Calculated properties

1. Si(110), with one H on each top Si atom, reaction Ru(dmbd)(CO)3 → Ru(dmbd)(CO)2* + CO (Ru(dmbd)(CO)3 = tricarbonyl(2,3-dimethylbutadiene)ruthenium), 1.25 nm² cell: r²SCAN+rVV10 dTS(Ru–C) of the bond cleaved in the reaction 2.81 Å, lower bound for the imaginary normal-mode frequency of the first-order saddle point 75 cm⁻¹, zero-point energy correction to the transition-state energy relative to the separated reactants -0.05 eV
2. bare Cu(111) slab, dimethylbis(methylcyclopentadienyl)hafnium adsorbed on a full inhibitor layer of butanethiol (bound by BuSH → C4H9S* + ½ H2; 6.1 per nm²), 1.48 nm² cell: r²SCAN+rVV10 smallest separation between an Hf atom of the molecule and an H atom of an inhibitor 3.46 Å, z-position of the precursor Hf relative to the top heavy atom of the undisturbed layer 4.3 Å, Bader charge of the adsorbate 0.00 e
3. bare TiN(100), reaction Mo(CO)6 → Mo(CO)5* + CO* at a full inhibitor layer of 1-hexyne (bound by BuCCH → C6H9* + ½ H2; 5.6 per nm²), 1.78 nm² cell, gas at 10 Pa: transition-state theory on rev-vdW-DF2//r²SCAN+rVV10 (remark: not checked against measurements; from a constrained structure, not a true saddle; the inhibitors move aside, over an unknown barrier; with estimated vibrations) log10 of the reaction probability at 250 °C -44.8
4. amorphous Si2N2O with 1.7 NH2, 3.4 OH and 3.4 NH per nm², reaction N-H* + MoCl5 → N-MoCl4* + HCl, 1.18 nm² cell, gas at 10 Pa: transition-state theory on HSE06-D3(BJ)//r²SCAN+rVV10 (remark: r2SCAN+rVV10 missed its lab check on sticking probabilities; its edge-sharing tetrahedra may be unusually reactive; one patch of a glass that a learned potential made; the slab has a lower form; with estimated vibrations) log10 of the reaction probability at 250 °C -0.1